Computed values

## carbon at the coincidence-lattice interface of copper (111) with the (0001) face of β-phase Si3N4, 0.50 nm² of interface per solute atom, surface cell ratio 9:1, relative rotation 0°, residual Si3N4 strain -0.3% / -0.3%
GGA-PBEsol results
remark: the same calculation in r2SCAN missed its lab check; an idealized interface, with no sites tried inside the Si3N4; the fracture surfaces are metastable; the conductor would break within itself first; holds only for this coverage, as the guest rebuilds the face; includes a transfer of charge that parted faces wouldn't have
Rice-Wang change in the work of separation per solute atom (negative if embrittling) (solute on the Si3N4 fracture surface): -1.09 eV

## ordered Hf0.5Zr0.5O2 (#7), C on the O site adjacent to H at an interstitial site (C_O–H_i), 2Hf+2Zr-coordinated O site (mean 2.19 Å), net spin polarization 1 μB in the -2 charge state and 0 μB in the -3 charge state, -2 state taken in its metastable configuration
r²SCAN results
remark: one charge is never the lowest (negative U); such energies were too low in their lab check
vertical emission energy if radiative (electron capture at charge -2): 1.30 eV
vertical photoionization energy (electron release from charge -3): 3.11 eV

## H-covered Si(001)-2×1, reaction GeH3SiH3(g) + H* → SiH3* + GeH4(g) (exchange with a surface group; the molecule's Si atom gives one of its own H atoms to the leaving group, and takes the surface's) at a surface Ge atom next to Si, 2.36 nm² cell
transition-state theory on HSE06-D3(BJ)//r2SCAN+rVV10 results
remark: not checked against measurements
log10 of the rate constant of crossing the barrier in s⁻¹ (from the adsorbed state, 800 °C): 4.0
log10 of the rate constant of crossing the barrier in s⁻¹ (from the adsorbed state, 1000 °C): 5.4

## aluminum nitride, Be on the Al site adjacent to Zn on the Al site (Be_Al–Zn_Al), charge -1, spin 1/2, about Cs symmetry, nucleus: Zn with 4 N at 1.96 to 2.24 Å, part of the defect, 2.24 Å from the atom with the most spin
r2SCAN on HSE06 geometries results
quadrupole coupling eQVzz/h of ⁶⁷Zn: 49.9 MHz
net spin on the atom (in its Voronoi cell): 0.054 electrons

## interstitial O in amorphous In-Ga-Zn oxide (In:Ga:Zn = 2:3:1), at a site where it rests at charge 0 as a peroxide ion, with O bonded to Ga at 1.97 Å, In at 2.33 Å, In at 2.57 Å, and O bonded to In at 2.28 Å, In at 2.43 Å
r²SCAN results
remark: a learned potential made the glass; not checked against measurements, and a related check on crystals missed; a single hole may be bound too weakly; one site in one model
transition level below conduction band (0/-1): 0.78 eV
transition level below conduction band (-1/-2): 1.24 eV
transition level above valence band (0/-1): 0.92 eV
transition level above valence band (-1/-2): 0.46 eV

## Mg-Zr co-doped h-BN-like AlN (8.33% Mg, 8.33% Zr of cation sites), constrained to be planar, in-plane lattice fixed to that of wurtzite (0001) at -3% biaxial strain, one Al40Mg4Zr4N48 special quasirandom structure
HSE06 on r2SCAN+rVV10 geometries results
remark: not checked against measurements
energy relative to the wurtzite film: 547.5 meV per formula unit

## amorphous indium gallium zinc oxide with an atomic ratio of In:Ga:Zn = 3:2:1, O atom (bonded to 2 In and 2 Ga at 1.89 to 2.31 Å), defect-free, melt-quenched sample 6
r²SCAN results
remark: such values missed their lab check; a learned potential made the glass
quadrupole coupling C_Q of ¹⁷O: 2.38 MHz
field-gradient asymmetry η: 0.28

## individual Bi atom on the (100) surface of Mo
r2SCAN+rVV10 results
remark: this method missed its lab check on metal adatoms; the slab's magnetism may be an artefact
adsorption energy from the free atom (negative if bound): -4.814 eV